Calculated properties

Crystal & Symmetry & Theory & Result \\
\hline
RbInSe2 & R-3m & r2SCAN+rVV10 & ΔE$_f$ -1.0 eV atom⁻¹ \\
Ba$_2$C$_2$O & P$\bar{3}$m1 & DFT-r2SCAN & density 4.81 g/cm3; formation energy ΔE$_{cp}$ relative to the most competing phases 142 meV atom⁻¹; E$_{coh}$ per atom 5.47 eV atom⁻¹ \\
CuNiO2 & C2/m & r2SCAN+U & density 6.65 g/cm3; formation energy ΔE$_{cp}$ relative to the most competing phases 31 meV atom⁻¹ \\
LaRu2Zn2 & P4/nmm & DFT-r2SCAN & V/N 18 A^3/atom \\